Calculated properties

Compound; Symmetry; Theory; E_form [eV per atom]; experimental value
Cs16Hg7CdI8Br24; Cm; HSEsol; -1.37; -
manganese mononitride; F-43m; DFT (r2SCAN); -0.44; -
FeF3; Fd-3m; r2SCAN+U; -2.61; FeF3 (trigonal, R-3c): formation enthalpy = -1042 kJ/mol, or -2.7 eV/atom
Hf3GeC2; P6_3/mmc; DFT (r2SCAN); -0.98; -